DFT results

Formula  Symmetry  System  Method  Result
thortveitite-type cadmium pyrovanadate  -  under biaxial strain of -3.6% in the (001) plane, other dimensions fixed  PBE  hole mass (harmonic mean over directions) 1.761 m_e; energy relative to the unstrained cell 22.92 meV/atom; mean in-plane stress, positive in tension -7.255 GPa
tetragonal In$_{2}$GaBAs$_{4}$  I$\bar{4}$  -  mBJ  hole mass (harmonic mean over directions) 0.180 m_e